DFT results

Ca4FeO5(1 0 0) slab in I4/m, #87, 3.7 Å film
functional: PBEsol+DMFT
largest lasting moment of a d shell in the paramagnet: 3.863 μB
largest instantaneous moment of a d shell: 3.883 μB

AgAlLa4 in P4/mmm, #123
functional: MACE-MPA-0 (machine-learned potential)
volume: 30.9 Å³/atom

Cu4MnSc5 in P4/mmm, #123
functional: DFT-HSE06
net magnetic moment: 0.40 μB/atom

AuCa4Ir4Ru3 in P2/m, #10
functional: DFT-PBEsol
remark: doubtful: the cell and its end members may not have kept one structure
energy of mixing from CaIrAu and CaIrRu in the Imma structure: -14.09 meV/atom

Ba3MnO9Ti2 in P-3m1, #164
functional: DFT-PBEsol
net magnetic moment: 0.20 μB/atom

Ga7As2Sb5 in Cm
functional: DFT-HSE06
theoretical gap between filled and empty levels: 0.100 eV

As2CaPd(0 0 1) slab in Cmcm, #63, 9.3 Å film
functional: MS-B86bl
work function: 3.84 eV

AgO2Pt(0 1 0) slab in C2/m, #12, 7.7 Å film
functional: DFT-HSE06
work function: 5.33 eV

Au3CsSe2 in C2/m, #12
functional: DFT-PBEsol
bulk modulus: 13 GPa

BiSe4Te in P2/m, #10
functional: r2SCAN+D3(BJ)
density of states within about 0.2 eV of the Fermi level: 0.507 states/eV per atom

Ag5Pt3 in P4/mmm, #123
functional: PET-OMAD-S (machine-learned potential)
bulk modulus: 151 GPa

Au4Cu2Sr3 in C2/m, #12, Cu-site Mn, 1 in 6
functional: DFT-r2SCAN
density of states within about 0.4 eV of the Fermi level: 0.409 states/eV per atom
spin polarisation near the Fermi level: -6.71 %
net spin moment of the cell: 4.421 μB
largest spin moment on one atom: 4.316 μB

AlCTi2 MAX phase, Al-site Sn, 25% Sn
functional: MS2
density of states within about 0.4 eV of the Fermi level: 0.385 states/eV per atom

AgCaInY in F-43m, #216, neutral vacant Ag site, 32-atom cell, from the pure elements
functional: r2SCAN+D3(BJ)-ATM
formation energy: 1.04 eV

AgInS2 in Pmn21, P substituting for S (next to 1 Ag and 3 In), 1 in 16
functional: DFT (LDA)
remark: doubtful: it includes the strain energy of another functional's geometry
substitution energy: 0.83 eV

ordered SnTe0.625S0.375 in Cm, #8
functional: rev-vdW-DF2
formation energy: -0.37 eV/atom